DFT results

| Formula | System | Theory | Remark | Result |
|---|---|---|---|---|
| homogeneous gas reaction in which TaH(CH3)3Cl and SiH4 swap ligands to yield TaH2(CH3)3 and SiH3Cl | - | PW6B95-D3(BJ)//ωB97X-D3(BJ) | not checked against measurements | molar reaction enthalpy ΔrH at T = 298 K 94.3 kJ/mol |
| homogeneous gas reaction in which WBr5 and SiH2Cl2 swap ligands to yield WHBr4 and SiHBrCl2 | - | PW6B95-D3(BJ)//ωB97X-D3(BJ) | not checked against measurements; strong spin-orbit coupling is left out | molar reaction enthalpy ΔrH at T = 298 K -4.5 kJ/mol |
| gas-phase reaction Ru(dmbd)(CO)2 + Si(OH)(NH2)3 → RuH(OSi(NH2)3)(dmbd)(CO)2 | second reactant: a molecular model of a silanol on nitride; surface modeled: silicon nitride; dmbd: 2,3-dimethylbutadiene | ωB97M-V//ωB97X-D3(BJ) | not checked against measurements; the new group bends back onto the metal, which a surface may not allow | molar reaction enthalpy ΔrH at T = 298 K -67.6 kJ/mol; ΔGr at 1 bar and 100 °C 10.3 kJ/mol; ΔGr at 1 bar and 200 °C 32.1 kJ/mol; ΔGr at 1 bar and 300 °C 53.9 kJ/mol; ΔGr at 1 bar and 400 °C 75.7 kJ/mol |
| homogeneous gas reaction in which WH2Br3 and AlH3 swap ligands to yield WH3Br2 and AlH2Br | - | PBE0-D3(BJ)//ωB97X-D3(BJ) | not checked against measurements; strong spin-orbit coupling is left out | molar reaction enthalpy ΔrH at T = 298 K -43.1 kJ/mol |